ωB97X-D3(BJ) run on reactant complex of the gas-phase reaction Al(CH3CH(CH3)O)(CH3)2 + Si(O)(OSiH3)3 → Al(CH3C(CH3)O)(CH3)2 + Si(OH)(OSiH3)3, doublet; second reactant: a molecular model of a non-bridging oxygen, which is an Si-O radical; surface modeled: silica finished: C-H distance (bond that the reaction breaks) = 1.11 Å, C-H Mayer bond order (bond that the reaction breaks) = 0.91, O-H distance (bond that the reaction forms) = 2.94 Å, O-H Mayer bond order (bond that the reaction forms) = 0.00
a mean-field microkinetic model on optB88-vdW//rev-vdW-DF2 (worse than guessing on published processes) run on thermal ALD of RhSi on Si-terminated MnP-type RhSi(011) (axes b < a < c) from Rh(CH2CHCH2)(CO)2, then SiCl4, then H2, doses: 10 Pa for 2 s then 100 Pa for 10 s then 100 Pa for 10 s, with 5 s purges (remark: this model missed its lab check; growth from the precursor alone may be false; the model has no sink for the precursor's carbon, so any that stays limits growth; no growth of RhSi, with solid SiO2 favoured; that may be false, as this functional puts deposition too far uphill; not yet steady) finished: net Rh growth per cycle (100 °C) = 0.018 atoms/nm², net Si growth per cycle (100 °C) = 0.00 atoms/nm²
PBEsol ΔSCF on r2SCAN+rVV10 geometries run on pristine TiN (100) facet, surface Ti atom (bonded to 5 N, and to O of the adsorbate; 0.1 Å below the adsorbate-free surface's top heavy atom) beside intact adsorbed SiMe3(OMe), at a coverage of 0.86/nm² (remark: its lab check passed, but had no case like this) finished: core-level Ti 2p3/2 binding-energy shift (relative to the substrate's own line) = 0.16 eV
HSE06 run on molecular O₂ at an interstitial site in a-In-Ga-O (In:Ga atomic ratio 2:1), void-adjacent site whose q = 0 configuration is triplet O₂ bound end-on to In, O–In = 2.62 Å, distal O not metal-bound (remark: a learned potential made the glass; not checked against measurements, and a related check on crystals missed; one site in one model) finished: transition level below conduction band (0/-2) = 0.77 eV, transition level below conduction band (0/-1) = 0.71 eV, transition level below conduction band (-1/-2) = 0.83 eV
HSE06 (partly with r2SCAN force constants) + T-matrix and Boltzmann transport run on sapphire (alumina), N incorporated on the O sublattice, charge-neutral paramagnetic centers with 1 unpaired electron, N_def = 1×10^20 cm^-3 (remark: the same calculation in r2SCAN missed its lab check; leaves out scattering by the defect's spin or reorientation) finished: lattice thermal conductivity at 300 K (perpendicular to c) = 35.8 W/(m K), lattice thermal conductivity at 300 K (along c) = 37.5 W/(m K)
RPBE//rev-vdW-DF2 run on Ru(OH)* → Ru* + OH* on the Al-terminated (100) surface of RuAl finished: activation barrier from the adsorbed reactant = 0.32 eV
r2SCAN+rVV10 run on bare copper(111), reaction CoCp2 → Co(C5H5)* + C5H5* (CoCp2 = bis(cyclopentadienyl)cobalt) at a full inhibitor layer of acetylacetone (enol) (bound by Hacac → C5H7O2* + ½ H2; 2.7 per nm²), less one molecule per cell,, 1.48 nm² periodic slab model (remark: an unconfirmed saddle; the inhibitors move aside, over an unknown barrier) finished: reacting Co-C distance at the transition state (shortest of 5) = 2.07 Å, reacting Co-C distance at the transition state (longest of 5) = 2.58 Å, reacting Co-Cu distance at the transition state = 3.05 Å, reacting C-Cu distance at the transition state = 2.14 Å
HSE06 on r2SCAN+rVV10 geometries run on a 5-layer stack of WSe2 in AbA CaC AcA CaC AbA stacking, sites lettered from the bottom, anions in capitals (remark: not checked against measurements) finished: mean electrostatic potential at layer 2's atoms minus layer 1's (from the bottom) = 51.4 mV, mean electrostatic potential at layer 3's atoms minus layer 2's (from the bottom) = 0.5 mV, mean electrostatic potential at layer 4's atoms minus layer 3's (from the bottom) = -0.5 mV, mean electrostatic potential at layer 5's atoms minus layer 4's (from the bottom) = -51.4 mV
HSE06 on r2SCAN+rVV10 geometries run on a free-standing (010) film of 8 cation layers cut from polar orthorhombic (Pca21) ZrO2, polar axis c, with 2 H2O taken up on each face per 27 Å² cell (remark: not checked against measurements; sensitive to the arrangement of H; the k-mesh can miss a band edge) finished: electron affinity (from the bulk band edge, mean of both faces) = 2.46 eV
ωB97M-V//ωB97X-D3(BJ) run on the gas-phase dissociation PdO → Pd + O (remark: not checked against measurements) finished: bond dissociation energy at 0 K = 2.15 eV
DD-PBE0 run on oxygen interstitial defect in a-Ga-Zn-O, Ga/Zn = 1/5, peroxide dumbbell when relaxed at charge 0, O–Zn bonds of 1.94/2.00 Å at one end and 1.96/1.97 Å at the other, εF at CBM, vs. ½O₂ (remark: a learned potential made the glass; not checked against measurements, and a related check on crystals missed; a single hole may be bound too weakly; one site in one model) finished: formation energy (charge -1) = -0.56 eV
transition-state theory on PBE0-D3(BJ) run on gas-phase reaction InH2(NH2) → InH + NH3 (remark: not checked against measurements) finished: log10 of the high-pressure rate constant in s⁻¹ (200 °C) = -8.9, log10 of the high-pressure rate constant in s⁻¹ (300 °C) = -5.0, log10 of the high-pressure rate constant in s⁻¹ (400 °C) = -2.2
B2GP-PLYP-D3(BJ)//ωB97X-D3(BJ) run on the gas-phase dissociative ionization e⁻ + MoCl(OH) → Mo(OH)⁺ + Cl + 2 e⁻ (remark: not checked against measurements) finished: thermochemical threshold energy at 0 K = 11.74 eV
RPBE//r2SCAN+rVV10 run on amorphous HfO₂ surface bearing 6.7 OH per square nanometre, etch step HF(g) → F (on 1 Hf) + H (on 1 O) (HF splitting its H-F bond, starting over Hf and O), in-plane supercell area: 1.19 nm2 (remark: not checked against measurements; one patch of a glass that a learned potential made; other bonds change too) finished: energy of the same dissociation (from the separated reactants to its lowest product found, which may be bonded otherwise than in the equation) = -0.55 eV
optB88-vdW//rev-vdW-DF2 run on reaction Ni(Me-amd)* → Ni(CH3NC(CH3)NCH2)* + H* on Al/Ni-terminated NiAl(110), Me-amd: N,N'-dimethylacetamidinate (remark: the same calculation in rev-vdW-DF2 missed its lab check) finished: activation barrier from the adsorbed reactant = 1.24 eV
r2SCAN+rVV10 run on Cl-passivated Si(001)-(2×1), reaction GeH4(g) + Cl* → GeH3* + HCl(g) (exchange with a surface group; the two bonds swap partners) at a surface Ge atom next to Si, 2.36 nm² simulation cell finished: zero-point correction to the activation barrier (from the adsorbed state) = -0.06 eV, zero-point correction to the transition-state energy (relative to the separated reactants) = -0.03 eV, zero-point correction to the adsorption energy before reaction = 0.03 eV, zero-point correction to the reaction energy (from the separated reactants to the separated products) = -0.01 eV
r2SCAN-D4//ωB97X-D3(BJ) run on gaseous NiHI, name: hydridoiodonickel (remark: not checked against measurements; an electronic state is unsure) finished: vertical ionization energy = 9.44 eV, adiabatic ionization energy (the cation is rearranged) = 8.60 eV, adiabatic electron affinity = 2.45 eV
HSE06 on r2SCAN geometries run on am-InGaZnO₄, O atom (bonded to 4 Zn; 3.79 Å from the defect) at an O vacancy holding one H (charge +1; as H on metal; the missing O was bonded to 2 In and 2 Zn; nearest metals In at 2.0 Å, Zn at 2.2 Å, Zn at 2.2 Å, In at 2.6 Å and Zn at 3.2 Å) (remark: such values missed their lab check; a learned potential made the glass) finished: quadrupole coupling C_Q of ¹⁷O = 3.44 MHz
r2SCAN on HSE06 geometries run on zincite (zinc oxide), defect pair of Cu incorporated on the Zn sublattice and N incorporated on the O sublattice, charge 0, spin 1, about C1 symmetry, nucleus: O with 4 Zn at 1.96 to 1.99 Å, 3.72 Å from the atom with the most spin finished: quadrupole coupling eQVzz/h of ¹⁷O = -0.40 MHz, net spin on the atom (in its Voronoi cell) = 0.022 electrons
CCSD(T)//ωB97X-D3(BJ) run on the gas-phase dissociative ionization e⁻ + TiBr3 → TiBr2⁺ + Br + 2 e⁻ (remark: not checked against measurements) finished: thermochemical threshold energy at 0 K = 11.82 eV
r2SCAN with semicore states run on amorphous In-Ga-Zn oxide (In:Ga:Zn = 1:1:4), Zn atom (bonded to 4 O at 1.89 to 2.02 Å), defect-free, quenched sample 4 (remark: such values missed their lab check; a learned potential made the glass) finished: quadrupole coupling C_Q of ⁶⁷Zn = -14.2 MHz
RPBE//r2SCAN+rVV10 run on bare ruthenium(0001), reaction C6H18NSi2* + H2O → SiMe3(NHSiMe3) + OH* at a full inhibitor layer of hexamethyldisilazane (bound by SiMe3(NHSiMe3) → Si2C6H18N* + ½ H2; 1.9 per nm²), 1.57 nm² periodic slab model (remark: r2SCAN+rVV10 missed its lab check on layers' densities and losses) finished: activation barrier (from the adsorbed state) = 1.27 eV, transition-state energy (relative to the separated reactants) = 1.22 eV, largest barrier from a minimum on the path itself = 0.91 eV, reaction energy (from the separated reactants to the adsorbed products) = 0.00 eV, reaction energy (from the separated reactants to the separated products) = -1.25 eV, desorption energy of the gaseous product = -1.25 eV
LAK on r2SCAN geometries run on amorphous In-Ga-Zn oxide (In:Ga:Zn = 1:3:2), Zn atom (bonded to 4 O; 3.62 Å from the defect) at an O vacancy holding one H (charge +1; as H on metal; the missing O was bonded to 1 Ga and 3 Zn; nearest metals Ga at 1.7 Å, Zn at 2.1 Å, Zn at 2.1 Å, Zn at 2.3 Å and Ga at 3.0 Å) (remark: such values missed their lab check; a learned potential made the glass) finished: quadrupole coupling C_Q of ⁶⁷Zn = -20.0 MHz
r2SCAN+rVV10 run on clean (111) surface of rhodium, surface Rh atom (bonded to 9 Rh, and to Al of the adsorbate; level with the adsorbate-free surface's top heavy atom) beside reacted AlMe2Cl (split into CH3AlCl (on Rh) and CH3 (on Rh)), at a coverage of 1.01/nm² (remark: other products may be lower) finished: shortest bond length Rh-Rh = 2.63 Å, longest bond length Rh-Rh = 2.79 Å, bond length Rh-Al (to the adsorbate) = 2.41 Å
PBE0-D3(BJ) run on gas-phase reaction BCl3(thf) → BCl3 + THF, thf: tetrahydrofuran (remark: this method missed its lab check) finished: bond dissociation enthalpy at 298 K = 69.1 kJ/mol, reaction entropy at 298 K and 1 bar = 173 J/(mol K)
ωB97M-V//PBE0-D3(BJ) run on gas-phase reaction ReCp(CO)2(PF3) → ReCp(CO)2 + PF3 (remark: not checked against measurements) finished: bond dissociation enthalpy at 298 K = 278.3 kJ/mol, Gibbs energy of reaction at 298 K and 1 bar = 228 kJ/mol, Gibbs energy of reaction at 500 K and 1 bar = 191 kJ/mol, Gibbs energy of reaction at 700 K and 1 bar = 155 kJ/mol
rev-vdW-DF2//r2SCAN+rVV10 run on amorphous SiO₂ slab terminated with OH at an areal density of 4.1 nm⁻², etch step (*O)2SiF2 + CHF3(g) → (*O)SiF3 + *OCHF2 (CHF3 breaking the Si-O back bond; once the site has reacted with 1 HF), fourfold-coordinated Si, initially 1.57/1.58 Å from its F neighbors and 1.60/1.61 Å from its O neighbors, 1.61 Å bond dissociates, 1.45 nm² simulation cell (remark: r2SCAN+rVV10 missed its lab check on barriers; one patch of a glass that a learned potential made; one site of one small amorphous model; the saddle may be that of another motion; the surface is metastable, as it has a lower form) finished: activation barrier (from the adsorbed state) = 2.28 eV, transition-state energy (relative to the separated reactants) = 1.94 eV, reverse barrier = 2.28 eV, overall barrier (largest rise from any state to a later one) = 2.28 eV
HSE06 on r2SCAN geometries run on amorphous In-Ga oxide (In:Ga = 1:2), In atom (neighbours O at 2.10, 2.16, 2.18, 2.21, 2.23 and 2.45 Å; nearest metal Ga at 3.18 Å; 4.3 Å from the defect) at an O vacancy (charge +1; the missing O was bonded to 1 In and 2 Ga; nearest metals Ga at 1.8 Å, Ga at 2.0 Å, In at 2.3 Å, In at 3.3 Å and Ga at 3.5 Å) (remark: a learned potential made the glass; it may ionize in a larger cell; this form is never the stable one in HSE06) finished: net s spin on the atom (in its PAW sphere) = 0.004 electrons, net p spin on the atom (in its PAW sphere) = 0.002 electrons, net d spin on the atom (in its PAW sphere) = 0.001 electrons
HSE06-D3(BJ)//r2SCAN+rVV10 run on (0001)-oriented beta-Si₃N₄ with surface concentrations of 6.0 NH₂/nm2 and 6.0 NH/nm2, reaction N-SiH2I* + N → N-SiHI* + NH (hydrogen abstraction by a radical; following N-H* + SiH2I2 → N-SiH2I* + HI; the grafted Si is bonded to one NH of the surface), computational cell spanning 1.50 nm^2 (remark: not checked against measurements; no other adsorption site was searched) finished: adsorption energy before reaction (negative if bound) = -0.08 eV
PBE0-D3(BJ)//ωB97X-D3(BJ) run on gaseous Ta(OEt)4, name: tetraethoxotantalum (remark: not checked against measurements) finished: vertical ionization energy = 6.13 eV, adiabatic ionization energy = 4.24 eV, vertical electron affinity = 0.09 eV, adiabatic electron affinity = 0.57 eV, anion vertical detachment energy = 1.01 eV
r2SCAN+rVV10 run on Nd-substituted wurtzite GaN (25% cation-site substitution), 0 GPa, Ga₃₆Nd₁₂N₄₈ quasirandom supercell, single configuration, one polar domain (remark: this method missed its lab check) finished: piezoelectric constant d33 = 8.0 pm/V, piezoelectric constant d31 = -4.2 pm/V, piezoelectric constant d15 = -7.4 pm/V, piezoelectric constant d33,f of a clamped film (along c) = 4.44 pm/V
harmonic transition-state theory on RPBE//rev-vdW-DF2 run on SiF₃CH₃* decomposition to CH₃* + SiF₃* on an Si-terminated PtSi(011) slab with axes labelled so that b < a < c (remark: the reactant is unbound in this method, so this means little) finished: log10 of the forward rate constant in s⁻¹ (200 °C) = -8.9, log10 of the forward rate constant in s⁻¹ (300 °C) = -5.3, log10 of the forward rate constant in s⁻¹ (400 °C) = -2.8